Within ωB97M-V/SMD//B3LYP-D4, the second transition state for aqueous H2O2 (O-O bond retained) cleaving the Sc-O bond of the Sc2O3 model cluster Sc(OH)F(H2O)-OSc(OH)2(H2O) (3 further explicit waters, etchant at 1 mol/L, a path on which the metal first binds the new group; at this point: H transfer) is found to have a WBI(Sc–O_leaving) of 0.51, a central Sc atomic charge (IAO) of 1.39 e and an IAO atomic charge on the departing O atom of -0.84 e.